Within r²SCAN+rVV10, Sc2Hg2O [Fd-3m] is found to have a max ν_NQR(⁴⁵Sc) of 13.33 MHz.